Computed values

Formula, Space group, System, Functional, Remark, Result
anatase TiO2, I41/amd, "Au migration by the interstitial mechanism, path: the lowest for long-range travel, charge +1", HSE06, not checked against measurements, "lowest principal value of the migration dipole tensor, P_saddle − ⟨P_ground⟩ with the ground state averaged over its orientations (positive when it dilates the lattice) -6.3 eV; intermediate principal value of the saddle-point elastic dipole tensor relative to the orientation-averaged ground state (positive = expansive) 2.9 eV; largest principal value of the saddle-point elastic dipole tensor relative to the orientationally averaged ground-state dipole tensor (positive for lattice expansion) 17.9 eV"
hydroxylated m-ZrO2(-111) (4.5 bridging OH nm⁻²), -, "reaction O-H* + Ta(NMe2)5 → O-Ta(NMe2)4* + HNMe2 (first ligand exchange), 1.33 nm² cell", HSE06-D3(BJ)//r2SCAN+rVV10, -, "calculated thin-slab band gap including surface states before the reaction 5.54 eV; slab HOMO energy vs. vacuum before reaction -7.23 eV; vacuum-referenced LUMO level of the slab prior to the reaction -1.69 eV; calculated E_LUMO − E_HOMO of the thin slab in the TS configuration (surface states counted) 3.33 eV; calculated thin-slab E_g including surface states after reaction and desorption of any gaseous byproduct 3.61 eV; E_HOMO (slab, vs. vacuum, after reaction, any gas product removed) -5.03 eV"
HfZrO4, Pc, "F on O's site next to Mg on Hf's site, polar orthorhombic phase, Hf and Zr in alternate (001) planes, charge 0, spin 1/2, on the O site with 1 Hf and 2 Zr at a mean 2.11 Å, about C1 symmetry, nucleus: Mg with 6 O at 2.09 to 2.34 Å and 1 F at 2.28 Å, part of the defect, 2.1 Å from the atom with the most spin", DD-PBE0 on HSE06 geometries, this charge is never the stable one, C_Q(²⁵Mg) 8.68 MHz; net spin within the atom's Voronoi cell -0.005 electrons
YAG (YAG), Ia-3d, "Rh-for-Al substitution (RhAl), on the 16a site with 6 O neighbours at a mean 1.92 Å", DD-RSH-CAM, a further charge may be stable, lower limit of the stable charge states -2 e
monoclinic HfO2, P21/c, "Ca on Hf's site next to interstitial Li, charge 0, spin 1/2, about C1 symmetry, nucleus: Ca with 7 O at 2.21 to 2.41 Å and 1 Li at 2.34 Å, part of the defect, 2.36 Å from the atom with the most spin", PBEsol on HSE06 geometries, this charge is never the stable one; the isotropic part lacks core polarization, isotropic ⁴³Ca hyperfine coupling a -0.76 MHz; anisotropic ⁴³Ca hyperfine constant b (A∥ = a + 2b) -1.43 MHz
a-InGaZnO (In:Ga:Zn = 1:1:2), -, "Zn atom (bonded to 4 O; 3.77 Å from the defect) at an O vacancy with one H 3.7 Å away (charge -1; as H on metal; the missing O was bonded to 2 Ga and 1 Zn; the metals nearest to the vacant site are Zn at 1.4 Å, In at 1.9 Å, Zn at 2.3 Å, Ga at 3.0 Å and Zn at 3.3 Å)", r2SCAN, "such values missed their lab check; a learned potential made the glass; metals trap two of the electrons, and in HSE06 such forms are almost never as stable as charge +1", ⁶⁷Zn quadrupolar coupling constant C_Q 24.7 MHz; η (EFG) 0.57
short-circuited TaN(111)/Hf0.5Zr0.5O2(001)/TaN(111) capacitor with a polar Pca2_1 film and Ta-terminated electrodes, -, "8 cation planes thick, ordered alloy, rock-salt TaN strained to fit the film, abrupt single-domain model, polarization counted from cubic fluorite, with 1/2 O added for each outermost cation at its top interface, polarized away from the top interface", spin-polarized r2SCAN+rVV10 on geometries relaxed without spin, not checked against measurements; an electrode reconstructed; an electrode reconstructed in the reference capacitor; includes any change in the interface's reconstruction, uncorrected reaction energy for adding oxygen to the stoichiometric interface from O2 at 0 K -5.46 eV per O added
diffusion of the interstitial O along the coincidence interface of RuAl(110) with O-terminated α-quartz SiO2(0001), -, "matched at 10:6 surface cells, rotated by 0°, SiO2 strained by 1.1% and -1%", PBEsol, the same calculation in r2SCAN missed its lab check; an idealized interface; not relaxed in its magnetic state; the interface was relaxed in a higher electronic state, E_seg relative to the same defect in bulk RuAl (negative = bound) -3.15 eV
gaseous GeCl2(NH3), -, name: amminedichlorogermanium, binary-encounter-Bethe (BEB) theory on G0W0 levels//ωB97X-D3(BJ), not checked against measurements, electron-impact TICS at 70 eV 14.4 Å²; electron-impact TICS at 100 eV 13.6 Å²; electron-impact TICS at 200 eV 10.3 Å²; electron-impact TICS at 500 eV 5.82 Å²; electron-impact TICS at 1000 eV 3.47 Å²
bixbyite indium oxide, -, "Cr-for-In substitution (CrIn), charge +2, spin 1/2, on the In site with 6 O at a mean 2.19 Å, about C2 symmetry, nucleus: In with 6 O at 2.12 to 2.32 Å, 3.35 Å from the atom with the most spin, mean of 2 alike", HSE06, the isotropic part lacks core polarization, Fermi contact hyperfine parameter a of ¹¹⁵In 57.0 MHz; b(¹¹⁵In) (A∥ = a + 2b) 2.95 MHz
"β-Si3N4(0001) (NH2: 6.0/nm², NH: 6.0/nm²)", -, "reaction N-H* + Si3H8 → N-SiH2(SiH3)* + SiH4 (first ligand exchange), 1.50 nm² cell", HSE06-D3(BJ)//r2SCAN+rVV10, not checked against measurements, "ΔE_ads of the pre-reaction complex (negative when bound) -0.60 eV; energy of the separated products relative to the separated reactants -0.67 eV; overall reaction energy at the most favourable site found (isolated reactants → isolated products) -0.75 eV; ΔE (separated reactants → adsorbed products, before desorption) -0.97 eV; desorption energy of the gaseous byproduct 0.30 eV"
"initially bare MgO(100), then modified (O replaced by 2 Cl: 2.8 per nm²)", -, "recoil ejection of Mg from the surface, kick along the outward normal to the Mg atom, which has 1 Mg-O and 3 Mg-Cl bonds to the surface and lies 0.40 Å below the highest atom, 1.41 nm² cell at 0 K", r2SCAN, -, Mg–O bond length to the surface before the recoil 2.11 Å; average Mg-Cl bond length to the surface before the kick 2.30 Å; net Bader charge of the kicked magnesium atom prior to recoil 1.64 e; mean Bader charge on the bonded Cl neighbors before the kick -0.85 e; mean Bader charge on the bonded O neighbors before the kick -1.68 e